{"formula": "clean RuAl(110)", "case": "Hf atom (in Cl3Hf; bonded to 3 Cl, and to 2 Ru and Al of the surface) of reacted HfCl4 (split into Cl3Hf (on Al and Ru) and Cl (on Al and Ru)), coverage 1.00 × 10¹⁴ cm⁻²", "xc": "PBEsol ΔSCF on r2SCAN+rVV10 geometries", "remark": "its lab check passed, but had no case like this; its calibration, in a metal, may not carry over; other products may be lower; less sure for a transition metal in a compound", "core-level Hf 4f7/2 binding energy (from the Fermi level, calibrated to one measured line) [eV]": 15.37}
{"formula": "EI fragmentation pathway IrCl + e⁻ → Ir⁺ + Cl + 2e⁻ (gas phase)", "xc": "r2SCAN-D4//ωB97X-D3(BJ)", "remark": "not checked against measurements; a ground state's spin is unsure", "thermochemical threshold energy at 0 K [eV]": 12.55}
{"formula": "B1 tantalum carbide", "case": "oxygen–vacancy pair moving on the carbon sublattice, path: the lowest for long-range travel", "xc": "PBEsol", "remark": "a rival form or path lies close; not checked against measurements", "migration barrier at a hydrostatic volume change of -1.5% [eV]": 3.423, "migration barrier at a hydrostatic volume change of +1.5% [eV]": 3.066, "migration barrier at -2% biaxial strain in the (001) plane in the most favourable orientation [eV]": 3.325, "migration barrier at +2% biaxial strain in the (001) plane in the most favourable orientation [eV]": 2.651, "migration barrier at -1% strain under uniaxial stress along [100] in the most favourable orientation [eV]": 3.271, "migration barrier at +1% strain under uniaxial stress along [100] in the most favourable orientation [eV]": 3.072}
{"formula": "OH-terminated amorphous SiO₂ (4.1 OH nm⁻²)", "case": "reaction Mo(CO)6 → Mo(CO)5* + CO at a full inhibitor layer of (dimethylamino)trimethylsilane (bound by SiMe3(NMe2) + H* → SiC3H9* + C2H7N; 2.8 per nm²), supercell area 1.45 nm², p_gas = 10 Pa", "xc": "transition-state theory on optB88-vdW//r2SCAN+rVV10", "remark": "not checked against measurements; one patch of a glass that a learned potential made; the slab has a lower form; with estimated vibrations", "Arrhenius activation energy of the reaction from the adsorbed state (250 °C) [eV]": 2.08, "log10 of the rate constant of the reaction from the adsorbed state in s⁻¹ (250 °C)": -8.0, "log10 of the reverse rate constant in s⁻¹ (250 °C)": 7.0, "log10 of the reaction probability per collision (250 °C)": -18.5}
{"formula": "gold (Au)", "sg": "Fm-3m", "case": "substitutional nickel dopant (NiAu)", "xc": "r2SCAN", "relaxation volume (216-site supercell) [Å³]": -6.8, "distance from the defect atom to the nearest Au atom [Å]": 2.85, "Bader charge of the Ni defect atom [e]": 0.39}
{"formula": "C54 titanium disilicide", "sg": "Fddd", "case": "substitutional tin on the silicon site (SnSi)", "xc": "PBEsol", "remark": "not checked against measurements", "relaxation volume [Å³]": 10.0, "slope of the formation energy with tensile biaxial strain in the (001) plane [meV/%]": -157, "slope of the formation energy with tensile strain under uniaxial stress along [100] [meV/%]": -74}
{"formula": "amorphous InGaZnO₄ (a-InGaZnO₄)", "case": "Ga atom (bonded to 4 O; 3.10 Å from the defect) at an O vacancy holding two H (charge +2; as one H on metal and a hydroxyl; the missing O was bonded to 2 Ga and 1 Zn; nearest metals Ga at 2.0 Å, Zn at 2.1 Å, Ga at 2.5 Å, Ga at 3.1 Å and In at 3.4 Å)", "xc": "HSE06 on r2SCAN geometries", "remark": "such values missed their lab check; a learned potential made the glass", "quadrupole coupling C_Q of ⁷¹Ga [MHz]": -17.5}
{"formula": "wurtzite CoO(0001) with 5.7 bridging OH per nm² (a model of cobalt's native oxide)", "case": "reaction Ru(EtCp)2 → C14H17Ru* + H* (by C-H scission; Ru(EtCp)2 = bis(ethylcyclopentadienyl)ruthenium) at a full inhibitor layer of butanethiol (bound by BuSH + OH* → C4H9S* + H2O; 5.7 per nm²), 1.40 nm² cell, gas at 10 Pa", "xc": "transition-state theory on optB88-vdW//r2SCAN+rVV10", "remark": "not checked against measurements; from a constrained structure, not a true saddle; this method nearly closes the oxide's gap; with estimated vibrations", "Arrhenius activation energy of the reaction from the adsorbed state (250 °C) [eV]": 6.63, "log10 of the rate constant of the reaction from the adsorbed state in s⁻¹ (250 °C)": -50.7, "log10 of the reaction probability per collision (250 °C)": -63.4}
{"formula": "Sn₃AuNa₂", "sg": "P6₃/mmc", "case": "r2SCAN-relaxed structure", "xc": "r2SCAN + SOC + Boltzmann transport with a constant mean free path", "remark": "not checked against measurements", "transverse orbital magnetoresistance Δρ/ρ (averaged over three axes, with field times mean free path at 100 T nm) [%]": 6.4, "transverse orbital magnetoresistance Δρ/ρ (averaged over three axes, with field times mean free path at 1000 T nm) [%]": 150, "longitudinal orbital magnetoresistance Δρ/ρ (averaged over three axes, with field times mean free path at 100 T nm) [%]": 3.1, "longitudinal orbital magnetoresistance Δρ/ρ (averaged over three axes, with field times mean free path at 1000 T nm) [%]": 40}
{"formula": "polar orthorhombic (Pca21) HfO2 with Gd on 12.5% of the cation sites and compensating vacancies on 3.12% of the O sites", "case": "stress-free, one quasi-random Hf28Gd4O62 cell", "xc": "r2SCAN", "mean static permittivity (at fixed strain)": 22.4, "static permittivity along the long axis a (at fixed strain)": 19.6, "static permittivity along b (at fixed strain)": 23.1, "static permittivity along the polar axis c (at fixed strain)": 24.5}
{"formula": "amorphous oxide with a metal composition of In:Ga:Zn = 1:1:2", "case": "Ga atom (neighbours O at 1.82, 1.83, 1.85 and 1.91 Å; nearest metal Ga at 2.91 Å; 2.4 Å from the defect) at interstitial H (charge +1; as a hydroxyl; nearest metals Ga at 2.4 Å, Ga at 2.6 Å, In at 2.8 Å, Zn at 3.1 Å and In at 3.3 Å)", "xc": "HSE06 ΔSCF on r2SCAN geometries", "remark": "not checked against measurements; a learned potential made the glass; without the cell's charged background, about 0.2 eV higher per unit of positive charge", "core-level Ga 2p binding-energy shift (relative to its element's mean in the defect-free film) [eV]": 0.25}
{"formula": "Hf/GaS monolayer with one upper-face S monovacancy (one Hf atom, no substrate)", "xc": "HSE06+rVV10 on r2SCAN+rVV10 geometries", "remark": "not checked against measurements; a trap on the path costs more to leave; from below, a trap on the path costs more to leave; assumes that the spin changes freely; leaving the opening costs more", "barrier to pass through the sheet from where it lands (from above) [eV]": 2.25, "barrier to pass through the sheet from where it lands (from below) [eV]": 0.12}
{"formula": "SiO₂/Si₀.₇₅Ge₀.₂₅(001) strained to Si", "case": "Si dangling bond (backed by two Si and one Ge, a model of the Pb1 centre) (charge 0; spin moment 1 μB; 1.0 Å into the Si0.75Ge0.25 from the interface; nearest its centre are Si at 0.0 Å, Si at 2.3 Å and Si at 2.3 Å) in a stack", "xc": "PBEsol on HSE06 geometries", "remark": "atoms' shifts narrowly missed their lab check; one small model of the interface; the alloy is an ordered stand-in", "initial-state Si 2p binding-energy shift caused by the defect (one atom 0.0 Å from the defect's centre) [eV]": 0.21, "initial-state Si 2p binding-energy shift caused by the defect (mean over 2 atoms 2.3 Å from the defect's centre) [eV]": 0.03, "initial-state Ge 2p binding-energy shift caused by the defect (one atom 2.4 Å from the defect's centre) [eV]": 0.04, "initial-state O 1s binding-energy shift caused by the defect (one atom 3.2 Å from the defect's centre) [eV]": -0.04, "initial-state O 1s binding-energy shift caused by the defect (mean over 2 atoms 3.3 Å from the defect's centre) [eV]": 0.03, "initial-state O 1s binding-energy shift caused by the defect (one atom 3.4 Å from the defect's centre) [eV]": 0.01}
{"formula": "Sn₂Al₂Ba₃", "sg": "Immm", "case": "r2SCAN-relaxed structure, a < b < c", "xc": "r2SCAN", "ballistic conductance per area (across the (111) plane) [×10¹⁵ S/m²]": 0.185}
{"formula": "OH-terminated amorphous Al₂O₃ (7.2 OH nm⁻²)", "case": "reaction [C6H5O]* + MoCl5 → Cl* + [C6H5O]MoCl4 at a full inhibitor layer of phenol (bound by phenol + OH* → C6H5O* + H2O; 3.6 per nm²), surface cell area 1.11 nm²", "xc": "optB88-vdW//r2SCAN+rVV10", "remark": "not checked against measurements; one patch of a glass that a learned potential made; the slab has a lower form", "reaction energy (from the separated reactants to the separated products) [eV]": 0.69}
{"formula": "an O vacancy near the interface of amorphous HfO2 on amorphous InGaZnO4", "case": "1.4 Å into the amorphous InGaZnO4 from interface 1, at a site bonded to 1 Ga + 2 Zn", "xc": "HSE06", "remark": "one site in one model; one charge is only metastable; the glass itself may hold the carrier; includes a wider rearrangement of the stack; the carrier is trapped on other atoms nearby; not converged with the cell's size; a lower structure may be missing; this method missed its lab check; includes rebonding", "vertical level above valence band of amorphous InGaZnO4 (charge +1 to +2) [eV]": 2.09, "relaxation energy after the vertical transition (charge +1 to +2) [eV]": 1.14, "mass-weighted displacement ΔQ between the charge states (+2/+1) [amu^½ Å]": 25.2}